Calculated properties

Formula, Space group, System, Method, Remark, Result
"GaMe2Cl adsorbed on hydroxylated α-Al2O3(0001), with 15.3 bridging OH per nm²", -, "coverage 0.73 per nm², intact", r2SCAN+rVV10, "not checked against measurements; counts from the monomer, though the vapour can be largely dimers", adsorption energy (negative if bound) -1.51 eV
an isolated pair of neutral Rb and Sr atoms, -, "lowest electronic state found, the interaction energy over the bare nuclei's repulsion", scalar-relativistic r2SCAN, not checked against measurements, screening function (0.3 Å apart) 0.132; screening function (0.35 Å apart) 0.103; screening function (0.4 Å apart) 0.0822; screening function (0.45 Å apart) 0.0672; screening function (0.5 Å apart) 0.0551; screening function (0.6 Å apart) 0.0356
NiAl, Pm-3m, "under a constant hydrostatic pressure of 4 GPa, in tension along [111], other stresses relaxed, stress and strain counted from the hydrostatic state", r²SCAN, -, "lowest phonon frequency (over a small supercell's wavevectors without the translations, negative if imaginary, at 12.5% tensile strain) 0.94 THz"
indium gallium zinc oxide (ZnInGaO4), "R3m, no. 160", "Er at the Ga position (Er_Ga), ordered model, neutral, 1e20 defects/cm³", HSE06 (partly with r2SCAN force constants) + T-matrix and Boltzmann transport, "the same calculation in r2SCAN missed its lab check; the real, disordered material conducts heat much less well", mean phonon-defect scattering rate from the force-constant change alone (0.5 THz) 0.0030 ns⁻¹; mean phonon-defect scattering rate from the force-constant change alone (1 THz) 0.050 ns⁻¹; mean phonon-defect scattering rate from the force-constant change alone (1.5 THz) 0.31 ns⁻¹; mean phonon-defect scattering rate from the force-constant change alone (2 THz) 1.7 ns⁻¹; mean phonon-defect scattering rate from the force-constant change alone (3 THz) 29 ns⁻¹; mean phonon-defect scattering rate from the force-constant change alone (4 THz) 28 ns⁻¹
isolated Ag⁰–Cd⁰ atom pair, -, "lowest electronic state found, the interaction energy over the bare nuclei's repulsion", scalar-relativistic r2SCAN, not checked against measurements, screening function (0.8 Å apart) 0.0154; screening function (0.9 Å apart) 0.0108; screening function (1 Å apart) 0.00778; screening function (1.1 Å apart) 0.00559; screening function (1.2 Å apart) 0.00405; screening function (1.3 Å apart) 0.00290
"aqueous conversion of [Ru(C4H13N3)(H2O)3]³⁺ (octahedral, doublet, ligand bound by 3 amine N) to [Ru(C4H14N3)(OH)(H2O)3]³⁺ (octahedral, doublet, ligand bound by 2 amine N, protonated at amine N)", -, "balanced by liquid water; ligand, in any protonation state: diethylenetriamine", r2SCAN-D4/SMD//B3LYP-D4 with no outer waters, not checked against measurements, standard Gibbs energy change at 25 °C 4.1 kJ/mol
MeOH adsorbed on α-cristobalite SiO2(101) with 4.9 single silanols per nm², -, "coverage 0.61 per nm², intact", RPA+rSE@PBEsol//r2SCAN+rVV10, the same calculation in CCSD(T)-corrected RPA+rSE missed its lab check, adsorption energy (negative if bound) -0.79 eV
"As2Se3, amorphous phase", -, -, r2SCAN+rVV10, a learned potential made the glass, density 4.47 g/cm³
hydrogen interstitial near the heterointerface of an amorphous Al2O3 film on amorphous SiO2, -, "2.1 Å into the amorphous Al2O3 from interface 1, bonded to 1 O at charge +1, bonded to 2 Al at charge -1", r²SCAN, one site in one model; its depth differs with its charge; the same calculation in HSE06 missed its lab check, transition level above valence band of amorphous Al2O3 (+1/-1) 2.51 eV
"180° domain wall parallel to (10-10) in MgS (wurtzite, P6_3mc)", -, the zigzag inversion boundary IDB*, LDA on r2SCAN+rVV10 geometries, not checked against measurements, wall energy 89.1 mJ/m²; barrier for the whole wall to move one step 182.3 mJ/m²
gas-phase reaction Ti(NMe2)(OiPr)3 → Ti(OiPr)3 + NMe2, -, -, r2SCAN-D4//PBE0-D3(BJ), not checked against measurements, bond dissociation enthalpy at 298 K 301.8 kJ/mol
c-boron nitride, -, "Fe at the B position (Fe_B), neutral, 5 unpaired electrons", r²SCAN, -, displacement of Fe from the lattice site 0.00 Å